DFT results

bare W(110) versus amorphous HfO2 with 6.7 OH per nm², initial uptake of tetrakis(dimethylamido)hafnium after the inhibitor iodoethane (100 Pa; a layer with a one-molecule gap in each cell wherever it stays), precursor at 10 Pa by transition-state theory on r²SCAN+rVV10 (no better than guessing on published processes) (remark: this method missed its lab check on sticking probabilities; first steps on ideal surfaces, not a film's selectivity; one patch of a glass that a learned potential made; the limits are for a further step that takes 1 s or no time; this approach missed its lab check on selectivity; uptake on HfO2 may be too low; uptake on W(110) may be too high) → minimum log10 ratio of the uptake rate on W(110) to that on HfO2 at 350 °C -7.4, orders of magnitude by which uptake on W(110) is faster than on HfO2 at 350 °C, upper limit -6.0